DFT results

Calculations on heavily doped GaP (F-43m) with 1.56% substitution of P by O ([O] = 3.9×10²⁰ cm⁻³) (neutral dopants in a periodic supercell, undoped r2SCAN lattice parameters, without SOC) with LAK on r²SCAN geometries (remark: not checked against measurements) yield a theoretical center of gravity of the in-gap impurity band relative to the valence-band maximum of 1.54 eV, a theoretical lower edge of the in-gap impurity band relative to the VBM of 1.15 eV, a theoretical upper edge of the dopant-induced band in the gap with respect to the valence-band maximum of 1.65 eV, a fractional occupancy f of the in-gap impurity band of 50 %, an O-projected weight of the in-gap impurity band of 8 % and a weight of the in-gap impurity band on the neighbors of O of 39 %.